polar orthorhombic HfO₂ (Pca2₁), Si-Y pair (Si_Hf–Y_Hf), energetically preferred configuration in each charge state | DD-r2SCAN (remark: the pair may not be bound; not checked against measurements) | algebraically smallest eigenvalue of Pij, the elastic dipole tensor, in the -3 charge state with EF at the valence-band edge (positive if the crystal expands): 19.9 eV | intermediate principal value of the elastic dipole tensor (positive = expansive) for charge state -3, Fermi level at the VBM: 21.9 eV | highest elastic dipole principal value for the defect with charge -3, Fermi level at the top of the valence band (expansion positive): 32.1 eV
(101) surface of α-cristobalite SiO₂ with a single-silanol density of 4.9 nm⁻², etch step (*NH)(*O)2SiF + HF(g) + H2O(g) → (*NH)(*O)SiF2 + *OH + H2O(g) (HF breaking the Si-O back bond, with H2O as the proton's relay; NH in place of one of the site's O neighbours), cell area 1.63 nm² | transition-state theory on HSE06-D3(BJ)//r2SCAN+rVV10 (remark: r2SCAN+rVV10 missed its lab check on barriers; the products lie above the transition state; this method's largest rise lies between other states) | log₁₀ of the surface reaction rate constant k (s⁻¹) from the adsorbed state at 25 °C: -12.1 | log₁₀ of the surface reaction rate constant k (s⁻¹) from the adsorbed state at 250 °C: -2.0 | log₁₀ of the surface reaction rate constant k (s⁻¹) from the adsorbed state at 600 °C: 3.4